First-principles data

| Formula | Space group | Case | Functional | Result |
|---|---|---|---|---|
| Ni8SiAs2 | C2/m | - | DFT-r2SCAN | K0 191 GPa |
| Ga₄CuPdSr₂ | Amm2 | - | DFT-r2SCAN | bandwidth of hyperbolic dispersion 0.00 eV; average interband dielectric loss factor ε″ over the 800–2500 nm band 32 |
| In₂Rh₃Hf₂ | R3̄m | - | DFT-r2SCAN | principal EFG component Vzz at the Hf site 26.0 ×10²¹ V/m²; η of the EFG at Hf 0.00; magnitude of CQ(Hf) 2116 MHz; Hf NQR frequency ν_NQR (highest line) 453 MHz; principal EFG component Vzz at the In site -8.90 ×10²¹ V/m²; η of the EFG at In 0.00 |
| RhOsLaB₂ | F222 | osmium-189 Mössbauer spectra | DFT-r2SCAN | isomer shift δ at the Os site referred to the iridium-189 source -1.12 mm/s |
| MnBa₂B₆O₁₂ | R3̄ | - | r2SCAN+U | occupation n_5p per Ba atom 5.9; DOS-weighted average of E − E_VBM over occupied Ba 5p states -11.70 eV; occupation n_3d per Mn atom 5.2; DOS-weighted average of E − E_VBM over occupied Mn 3d states -1.95 eV; occupation n_2p per B atom 1.1; DOS-weighted average of E − E_VBM over occupied B 2p states -6.51 eV |
| IrPdSr₃O₆ | C2/c | - | r2SCAN shifted to the HSE06 gap | calculated optical absorption onset relative to Eg 0.06 eV; threshold energy for direct absorption of 10 per micrometer 2.43 eV; α_dir(589 nm) 9.1 per μm; ideal PCE at 0.5 μm absorber thickness (direct transitions only) 28.4 % |
| AuRu₂Sc₈ | Imm2 | - | DFT-r2SCAN | average interband dielectric loss factor ε″ over the 800–2500 nm band 25 |
| CdKGeAs₂ | P1̄ | - | r2SCAN+rVV10 | splitting of the top two valence bands 0.27 eV |